Computed values

Ag GB diffusion in bcc Mo (along the Σ3(111)[1-10] STGB) by DFT (r2SCAN) (remark: this method missed its lab check) → ΔE for moving the solute from its most stable bulk Mo site to the segregation site (negative = downhill) -1.31 eV